Calculated properties

At the r2SCAN+rVV10 level, the etch step *In + *PH2 + HCl(g) → *In-Cl + PH3(g) (HCl turning PH2 into PH3; once the site has reacted with 2 HCl) on pristine InP(110) surface (1.47 nm^2 surface supercell) (remark: the reference surface relaxed to a lower form) shows an In-Cl distance of the newly formed bond in the product of 2.36 Å.